Computed values

With r²SCAN, we obtain for a Ga atom (bonded to 4 O; 3.35 Å from the defect) at interstitial H (charge -1; as H on metal; nearest metals Zn at 1.7 Å, Zn at 1.8 Å, Ga at 3.3 Å, In at 3.5 Å and In at 3.6 Å) in low-density a-InGaZnO4 (ρ = 5.24 g/cm³) (remark: not checked against measurements; a learned potential made the glass; usually not the lowest form at this charge; includes a lasting rearrangement of the glass; without the cell's charged background, about 0.2 eV higher per unit of positive charge; with the core hole its sign may differ) an initial-state Ga 1s binding-energy shift (relative to its element's mean in the defect-free film) of -0.07 eV and an initial-state Ga 1s binding-energy shift (relative to the same atom without the defect) of -0.07 eV.